InGaZnO<sub>4</sub> (amorphous, low density, 5.24 g/cm³), O atom (bonded to 2 Ga and 1 Zn; 3.16 Å from the defect) at interstitial H (charge -1; as H on metal; nearest metals Zn at 1.7 Å, Zn at 1.8 Å, Zn at 2.9 Å, In at 3.0 Å and Ga at 3.6 Å) by HSE06 on r²SCAN geometries (remark: such values missed their lab check; a learned potential made the glass; usually not the lowest form at this charge; includes a lasting rearrangement of the glass) → NQCC C_Q for ¹⁷O 5.51 MHz